Compound  Case  Functional  Remark  Result
monoclinic P21/c ZrO2 doped with 6.25% Ce on the cation sites  polar-phase (001) in-plane lattice, ε_∥ = +1%, this phase in its lowest-energy epitaxial orientation, single quasirandom Zr30Ce2O64 supercell  r²SCAN+rVV10  not checked against measurements  mean static permittivity (at fixed strain) 21.5; static permittivity normal to the film (at fixed strain, with its long axis along the film's normal and its twofold axis in the film's plane) 17.8; mean optical permittivity 5.04; lowest principal static permittivity (at fixed strain) 17.5; middle principal static permittivity (at fixed strain) 23.0; highest principal static permittivity (at fixed strain) 23.9
ZrO2 (Pca2₁) doped with Ti at 25% of the cation sublattice  fully relaxed Zr24Ti8O64 supercell, one special quasi-random structure  DFT (LDA)  -  mean static permittivity (at fixed strain) 32.5; static permittivity along the long axis a (at fixed strain) 27.4; static permittivity along b (at fixed strain) 37.2; static permittivity along the polar axis c (at fixed strain) 32.7